{"compound": "hydroxylated α-cristobalite SiO2(101) (single silanols, 4.9 OH/nm²)", "system": "band of the O-H stretch of weakly hydrogen-bonded OH bonded to Hf and Si (one mode per cell) at the reacting site after the step O-HfCl3* + tBuOH → O-HfCl2(OtBu)* + HCl (earlier: HfCl4 binds at O-H and loses Cl as HCl), 1.6 nm² cell", "method": "DFT-PBEsol", "remark": "not checked against measurements; the product may have lower forms", "infrared intensity (per cell, field normal to the surface) [km/mol]": 0.5}